Simulation summary

1. CrS$_{2}$ [I$\bar{4}$2d]: vdW-DF-cx DOS within ~0.2 eV of E$_{F}$ 0.443 states/eV per atom, spin polarization near E$_{F}$ 95.31 %, max. atomic spin moment m$_{s}$ 2.142 μB
2. FeNiSi$_{2}$ [Pmn2$_{1}$], (010) surface, 15.9-Å-thick slab: PBEsol (remark: doubtful) DOS within ~0.2 eV of E$_{F}$ 0.596 states/eV per atom
3. WPSb [Cmc2$_{1}$], (010) surface, 12.1-Å-thick slab: r²SCAN+rVV10 (remark: doubtful) DOS within ~0.2 eV of E$_{F}$ 0.281 states/eV per atom
4. Al, (311) film, about 11 Å thick, with In for the outermost Al: MS2 (remark: doubtful) DOS within ~0.2 eV of E$_{F}$ 0.342 states/eV per atom
5. YInN2 [P4/mmm], (110) surface, 9.5 Å film: PBE (remark: doubtful) DOS within ~0.2 eV of E$_{F}$ 0.053 states/eV per atom
6. SiTe2 [P-3m1], sheet, 5 layers: r²SCAN+D3(BJ) DOS within ~0.2 eV of E$_{F}$ 0.398 states/eV per atom
7. LiMoC$_{2}$ [R$\bar{3}$m], (11$\bar{2}$0) surface, 4.6-Å-thick slab: r2SCAN DOS within ~0.2 eV of E$_{F}$ 0.480 states/eV per atom
8. rock-salt ZrN [Fm$\bar{3}$m], (110) surface, 19.3-Å-thick slab: PBEsol DOS within ~0.2 eV of E$_{F}$ 0.375 states/eV per atom